Computed values

At the HSE06 on r2SCAN geometries level, an O atom (bonded to 3 Ga at 1.85 to 1.93 Å) (the higher in coupling of 2 such) in a-Ga₂O₃ (defect-free, quenched sample 6) (remark: such values missed their lab check; a learned potential made the glass) shows a ¹⁷O quadrupolar coupling constant C_Q of 5.34 MHz.

According to r²SCAN, an In atom (bonded to 5 O; 3.53 Å from the defect) at interstitial H (charge -1; as H on metal; nearest metals Ga at 1.7 Å, Zn at 1.7 Å, Ga at 2.5 Å, In at 3.5 Å and In at 3.6 Å) in non-crystalline In–Ga–Zn oxide with [In]:[Ga]:[Zn] = 2:3:1 (remark: such values missed their lab check, which had only other elements; a learned potential made the glass; usually not the lowest form at this charge; includes a lasting rearrangement of the glass) has an indium-115 quadrupolar coupling C_Q of 272 MHz and an electric-field-gradient (EFG) asymmetry η of 0.22.

According to RPBE//r2SCAN+rVV10, the reaction La* + Cl* + H2O(g) → La(OH)* + HCl(g) at a top La atom (originally bonded to 8 Cl) on LaCl₃(101̄0) surface (1.96 nm² cell) (remark: not checked against measurements) has an energy change on ligand uptake of 0.23 eV.

According to GGA-PBEsol, grain boundary diffusion of Ta in bcc Mo along the Σ3(111)[11̄0] symmetric tilt boundary (remark: the same calculation in r2SCAN missed its lab check) has an activation energy for diffusion along [11̄0] (including any defect formation energy) of 2.21 eV, an activation energy for diffusion along [112̄] (including any defect formation energy) of 2.21 eV, an activation energy in the easiest direction minus the bulk value of -2.08 eV and a difference between grain-boundary and bulk activation energies plus segregation energy (lowest-barrier direction) of -2.05 eV.

At the LAK on r2SCAN geometries level, an O atom (bonded to 1 In and 3 Zn; 3.66 Å from the defect) at interstitial H (charge -1; as a hydroxyl; nearest metals Zn at 2.3 Å, Zn at 2.5 Å, Zn at 2.5 Å, Zn at 2.5 Å and In at 2.8 Å) in amorphous In-Zn-O with In:Zn = 1:5 (remark: such values missed their lab check; a learned potential made the glass; it may ionize in a larger cell; metals trap two of the electrons, and in HSE06 such forms are almost never as stable as charge +1; includes a lasting rearrangement of the glass) shows a ¹⁷O quadrupolar coupling constant C_Q of -2.41 MHz.

At the r2SCAN+rVV10 with HSE06 band edges + a hydrogenic model with r2SCAN's band mass level, interstitial Li in 2H-MoTe2 (P63/mmc) (in the growth that favours it most, with chemical potentials relative to the elements of -1.59 eV for Li) (remark: a lower state may be missing; not checked against measurements) shows a ΔEf(q = 0) with the Fermi energy at the VBM of 1.46 eV.

According to ωB97M-V/SMD//B3LYP-D4, the aqueous cleavage of the Ge-Ge bond of Ge(GeH3)2(OH)-GeH3 (a cluster model of germanium) by acid hydrolysis with H3O⁺ (3 further explicit waters, etchant at 1 mol/L, direct path with no adduct) (remark: this method missed its lab check; probably too high, as the hydronium must stay beside the bond) has a ΔG of the reactant complex vs. separated reactants (25 °C) of 13.8 kJ/mol, a Gibbs energy of the transition state relative to the separated reactants (Ge-O forming, Ge-Ge breaking and H transfer, 25 °C) of 163.7 kJ/mol and a Gibbs free energy of the product complex relative to the separated reactants at 25 °C of 22.6 kJ/mol.

At the one-shot HSE06 on r2SCAN+rVV10 orbitals and geometries level, a free-standing (011) film of 8 cation layers cut from polar orthorhombic (Pca21) HfO2 (polar axis c, with 3 × (O replaced by 2 F) on each face per 37 Å² cell) (remark: not checked against measurements; the k-mesh can miss a band edge) shows a χ (bulk CBM, P⁺ surface) of 3.50 eV.

According to transition-state theory with Eckart tunneling on PBE0-D3(BJ)//ωB97X-D3(BJ), gas-phase ligand exchange between TiI₄ and In(CH₃)₃ to form Ti(CH₃)I₃ and In(CH₃)₂I (remark: not checked against measurements; part of the path wasn't followed, so the barrier may be higher) has a log₁₀ of the second-order rate constant (cm³ molecule⁻¹ s⁻¹) in the infinite-pressure limit at 100 °C of -16.7, a log₁₀ of the second-order rate constant (cm³ molecule⁻¹ s⁻¹) in the infinite-pressure limit at 200 °C of -16.4, a log₁₀ of the second-order rate constant (cm³ molecule⁻¹ s⁻¹) in the infinite-pressure limit at 300 °C of -16.2 and a log₁₀ of the second-order rate constant (cm³ molecule⁻¹ s⁻¹) in the infinite-pressure limit at 400 °C of -16.0.

At the r²SCAN level, an Ir-on-Ti substitution in rutile TiO₂ (P4₂/mnm) (net spin 1 μB at charge 0 and 0 μB at charge -1) (remark: depends on the cell's size; such values missed their lab check) shows a relaxation energy in charge state 0, from the equilibrium geometry of charge state -1 of 0.53 eV, a Huang–Rhys factor in charge state 0, starting from the geometry of charge state -1 of 9.6, an effective vibrational energy ħΩ of the charge 0 state along the 0/-1 configuration coordinate of 40 meV, a relaxation energy in charge state -1, from the equilibrium geometry of charge state 0 of 0.52 eV, a Huang–Rhys factor in charge state -1, starting from the geometry of charge state 0 of 9.3 and an effective vibrational energy ħΩ of the charge -1 state along the 0/-1 configuration coordinate of 40 meV.

At the HSE06 ΔSCF on r2SCAN geometries level, the complex formed by interstitial H and a Cl-on-Te substitution in zinc-blende CdTe (F4̄3m) (charge 0, atom: Cl with 3 Cd at 2.62 to 3.22 Å, part of the defect) (remark: such values missed their lab check, which had only other elements) shows a Cl 2p core-level binding energy shift relative to substitutional Cl on the Te site in charge state +1 of -0.77 eV.

According to DFT-LDA, tetragonal (P42/nmc) ZrO2 with Mg on 6.25% of the cation sites and Mo on 6.25% of the cation sites (stress-free, one quasi-random Zr28Mg2Mo2O64 cell) (remark: the same calculation in r2SCAN+rVV10 missed its lab check) has a relative energy (polar Pca2_1 phase = 0) of -1.2 meV per formula unit.

According to transition-state theory on ωB97M-V//r2SCAN+rVV10 with a CCSD(T) cluster correction, the ligand transfer F* + SnCl2 → Cl* + SnFCl, which hands Cl to a top Si atom (originally bonded to 3 O and 1 F) on low-cristobalite SiO₂(101) with 4.9 F per nm² (1.63 nm² cell) (remark: r2SCAN+rVV10 missed its lab check on barriers; a lower path may exist) has a log10 of the reaction rate per free site (s⁻¹) from the gas at 1 Torr and 150 °C of -10.1, a log10 of the reaction rate per free site (s⁻¹) from the gas at 1 Torr and 250 °C of -8.0, a log10 of the reaction rate per free site (s⁻¹) from the gas at 1 Torr and 350 °C of -6.6, a log10 of the unimolecular rate constant in s⁻¹ at 150 °C, adsorbed state to transition state of -3.9, a log10 of the unimolecular rate constant in s⁻¹ at 250 °C, adsorbed state to transition state of -0.9 and a log10 of the unimolecular rate constant in s⁻¹ at 350 °C, adsorbed state to transition state of 1.2.

At the ωB97M-V/C-PCM//B3LYP-D4 with no outer waters level, the complexation of aqueous [TeF₂(OH)₂] by HF to form [TeF₃(OH)] with loss of H₂O (remark: not checked against measurements, and ωB97M-V/SMD's mean absolute error on binding constants is 9.3 log units) shows a log10(Keq) at T = 25 °C of -0.3.

According to r2SCAN+rVV10, the reaction O-H* + Zr(OtBu)4 → O-Zr(OtBu)3* + tBuOH (first ligand exchange) on hydroxylated m-ZrO₂(1̄11) surface with 4.5 nm⁻² of bridging OH (1.33 nm² cell) (remark: this method missed its lab check on barriers; the path ends above the lowest product, and the step's own rise may be far lower) has an overall barrier height including desorption, max(Ej − Ei) over all states i and later states j of 1.67 eV.

At the r2SCAN ΔSCF on HSE06 geometries level, a Hf atom (bonded to 4 O at 1.94 to 2.23 Å and 1 Hf at 3.23 Å; 1.7 Å from the defect's centre; 1.0 Å into the monoclinic HfO2 from the interface) at an O vacancy (charge 0; 0.8 Å into the monoclinic HfO2 from the interface) in a stack of monoclinic-phase (001) HfO₂ on top of a-SiO₂ (remark: atoms' shifts narrowly missed their lab check; one small model of the interface; the frozen core made Hf's shifts 21% too large in test molecules) shows a Hf 4f binding energy shift with respect to the average peak position within the monoclinic HfO₂ without the defect of -0.73 eV.

At the r2SCAN+rVV10 with HSE06 band edges level, a Be-on-Mo substitution in 2H-MoSe₂ (in the growth that favours it most, with chemical potentials relative to the elements of -1.88 eV for Be and -2.27 eV for Mo) (remark: the defect may not keep this charge in a larger cell; not checked against measurements) shows a ΔEf(q = +2) with the Fermi energy at the VBM of 4.35 eV.

At the RPBE//r2SCAN+rVV10 level, the reaction Bi (second layer) + Si (top layer) → Bi (top layer) + Si (second layer) (direct exchange between the top two layers; the two bonded atoms swap places directly, with no adatom or vacancy to help) on bare Si(001)-2×1 surface (2.36 nm² cell) (remark: not checked against measurements) shows an E_rxn of -1.49 eV.

At the HSE06 ΔSCF on r2SCAN geometries level, an In atom (with a share of the trapped electrons; neighbours O at 2.12, 2.22, 2.27 and 2.33 Å; nearest metal In at 2.86 Å; 1.78 Å from the defect) at an O vacancy holding one H (charge -1; as H on metal; the missing O was bonded to 2 In and 1 Zn; nearest metals In at 1.8 Å, In at 1.9 Å, Zn at 2.2 Å, Ga at 3.3 Å and Zn at 3.5 Å) in a-InGaZnO₄ (cooling rate 3 K/ps) (remark: not checked against measurements; a learned potential made the glass; it may ionize in a larger cell; metals trap two of the electrons, and in HSE06 such forms are almost never as stable as charge +1; without the cell's charged background, about 0.2 eV higher per unit of positive charge) shows an In 3d core-level binding energy shift relative to the In average in the defect-free film of -0.66 eV.

According to LAK with a full core hole on r2SCAN geometries, an O atom (neighbours In at 2.09 Å (which has 5 O), In at 2.13 Å (5 O), In at 2.22 Å (6 O), In at 2.60 Å (6 O)) in non-crystalline In–Ga–Zn oxide with [In]:[Ga]:[Zn] = 10:1:1 (defect-free, quenched sample 6, 1 eV broadening, energy scale calibrated to ZnO's measured peak) (remark: not checked against measurements; a learned potential made the glass) has a peak absorption cross section at the oxygen K edge (1st peak out of 3) of 0.74 Mb, an O K-edge XAS intensity at the top of peak 2 of 3 (as a cross section) of 0.99 Mb and an O K-edge absorption cross section at the 3rd of 3 peaks of 0.93 Mb.

At the harmonic transition-state theory on rev-vdW-DF2 level, cleavage of Si₃H₈* into SiH₃SiH₂SiH₂* + H* on a tetragonal MoSi₂(112) slab terminated by Si and pre-covered by 4.0 PF₃ per nm² (1.24 nm² cell) (remark: this method missed its lab check on clean surfaces' barriers; the surface itself rearranges; the layer rearranges into a lower form than its reference; an adsorbed state may be short-lived; the layer has a lower arrangement that the search missed; counts from the reactant's rearranged layer; the top may be too high, as its layer is in a higher form than the reactant's; the search may have missed a lower arrangement of the layer) shows a log10 of the forward rate coefficient in s⁻¹ at 200 °C of 7.8, a log10 of the forward rate coefficient in s⁻¹ at 300 °C of 8.5 and a log10 of the forward rate coefficient in s⁻¹ at 400 °C of 9.0.

At the r²SCAN level, molybdenum substituted for titanium at the (113) twin boundary in C54-structured TiSi₂ (substituting on the most compressed Ti site, one solute atom per 0.72 nm², with a the shortest axis and c the longest) (remark: not checked against measurements) shows a solute binding energy relative to a substitutional site in bulk TiSi₂, negative if bound of 0.27 eV.

According to r²SCAN, the complex formed by a Si-on-Al substitution and an O-on-N substitution in wurtzite AlN (P6₃mc) (charge 0, Cs symmetry, local vibrational mode: the 2nd highest of 2, mostly of atoms other than the defect's O and Si, in a phonon gap) has a fraction of the mode's kinetic energy on one N atom 1.83 Å from the defect Si atom of 0.32, a mode kinetic energy fraction on the larger contributor of 2 nearby N atoms of 0.09, a mode kinetic energy fraction on the defect Si of 0.08, a normalised kinetic energy distribution (KED) weight of the N atom contributing less to the mode out of 2 nearby of 0.07, a fraction of the mode's kinetic energy on one N atom 1.87 Å from the defect Si atom of 0.06 and a fraction of the mode's kinetic energy on one N atom 1.86 Å from the defect Si atom of 0.04.

According to RPBE//rev-vdW-DF2, the elementary step RhH(PF₃)₄* → Rh(PF₃)₄* + H* on H-covered Rh(111) with 7.6 preadsorbed H atoms per nm² (1.57 nm² cell) has a transition-state energy relative to the gas-phase reactant of 1.41 eV.